First-principles data

Co1 S2 Zn1 [R3m] | r²SCAN+rVV10 | elastic shear modulus 35 GPa | Young's modulus of elasticity 91 GPa
Ba2 In1 S6 U1 [P21/c] | DFT (r2SCAN) | elastic shear modulus 23 GPa | Young's modulus of elasticity 60 GPa
K2 Ni1 P2 [Cmcm] | DFT (r2SCAN) | elastic shear modulus 16 GPa | Young's modulus of elasticity 40 GPa
B1 O6 Sb1 Te1 [P21] | r²SCAN+rVV10 | elastic shear modulus 29 GPa | Young's modulus of elasticity 73 GPa